Calculated properties

formula	space group	expt.	theory	result
copper monosulfide (CuS)	R-3m	CuS (P63/mmc): density = 4.64 g/cm³ (298 K), cohesive energy = 668 kJ/mol (heats of formation)	r2SCAN+rVV10	density 4.79 g/cm³; cohesive energy 3.88 eV/atom; states at Fermi level 0.279 per eV per atom
LiMnSe2	Fd-3m	-	r2SCAN	density 4.85 g/cm³; energy above competing phases 14 meV/atom; cohesive energy 3.47 eV/atom; states at Fermi level 0.40 per eV per atom